6R-TaS2 | r2SCAN+rVV10 | enthalpy of formation: -1.20 eV/atom; vs experiment: TaS2 (phase not stated): formation enthalpy -354 kJ/mol, or -1.223 eV/atom (298.15 K)
Na2LaIO6 (R-3) | HSE06 hybrid DFT | enthalpy of formation: -1.65 eV/atom
InGa2As3 (Cc, monoclinic) | r2SCAN meta-GGA | enthalpy of formation: -0.42 eV/atom
apatite-type Pb5(PO4)3F | r2SCAN meta-GGA | enthalpy of formation: -2.12 eV/atom
Na6MnTe4 (P63mc, hexagonal) | r2SCAN+rVV10 | enthalpy of formation: -1.02 eV/atom
MnFeAl2 (Pmmm, orthorhombic) | r2SCAN meta-GGA | enthalpy of formation: -0.26 eV/atom
Cr11Ru4 (P42/mnm, tetragonal) | r2SCAN meta-GGA | enthalpy of formation: 0.26 eV/atom
Sc6Mg2N (Fm-3m) | r2SCAN meta-GGA | enthalpy of formation: -0.48 eV/atom
BaPt2Al (Pnma) | r2SCAN meta-GGA | enthalpy of formation: -0.86 eV/atom
wurtzite-stannite Li2CdGeS4 | HSE06 hybrid DFT | enthalpy of formation: -0.97 eV/atom
ordered CdTe0.25Se0.75 (P-43m, cubic) | r2SCAN+rVV10 | enthalpy of formation: -0.66 eV/atom
Mg2GaPN4 (Pmn21, orthorhombic) | r2SCAN+rVV10 | enthalpy of formation: -1.02 eV/atom
ordered PbTe0.5S0.5 (R-3m, rhombohedral) | r2SCAN+rVV10 | enthalpy of formation: -0.56 eV/atom
LiSbTe2 (R-3m, rhombohedral) | r2SCAN+rVV10 | enthalpy of formation: -0.50 eV/atom
HoCl2F (C2/c, monoclinic) | r2SCAN+rVV10 | enthalpy of formation: -3.31 eV/atom
SrAg2BiSb (P4/nmm) | r2SCAN+rVV10 | enthalpy of formation: -0.47 eV/atom
Sc5GeS4 (I4/m, tetragonal) | r2SCAN meta-GGA | enthalpy of formation: -1.91 eV/atom
AgSn3Te4 (P2/c, monoclinic) | r2SCAN+rVV10 | enthalpy of formation: -0.23 eV/atom
8H-Ba2CrTaO6 | r2SCAN meta-GGA | enthalpy of formation: -3.13 eV/atom
Y5Bi4Te (I4/m, tetragonal) | r2SCAN+rVV10 | enthalpy of formation: -1.25 eV/atom
Ti3O (P-31c, trigonal) | r2SCAN+rVV10 | enthalpy of formation: -1.56 eV/atom
Sc2Ni2Pb (Cmmm) | r2SCAN meta-GGA | enthalpy of formation: -0.49 eV/atom
HoMgIn (P-62m, hexagonal) | r2SCAN meta-GGA | enthalpy of formation: -0.50 eV/atom
CaSn2O4 (Imma, orthorhombic) | r2SCAN meta-GGA | enthalpy of formation: -2.07 eV/atom
CeMg2Ni9 (R-3m) | r2SCAN meta-GGA | enthalpy of formation: -0.24 eV/atom
BaMg2(PO4)2 (P21/c), no spin | r2SCAN0 | enthalpy of formation: -3.02 eV/atom
Ca2GaGeN (P21/m, monoclinic) | r2SCAN meta-GGA | enthalpy of formation: -0.69 eV/atom
CsCu3Te3 (Pm-3n, cubic) | r2SCAN meta-GGA | enthalpy of formation: -0.42 eV/atom
Si2S (Cmcm, orthorhombic) | HSE06+D3 | enthalpy of formation: -0.27 eV/atom
ScSbSe3 (Pnma) | r2SCAN+rVV10 | enthalpy of formation: -1.13 eV/atom
K3U2O7 (I4/mmm, tetragonal) | r2SCAN meta-GGA | enthalpy of formation: -2.97 eV/atom
Mg4Rh7As6 (Im-3m, cubic) | r2SCAN meta-GGA | enthalpy of formation: -0.70 eV/atom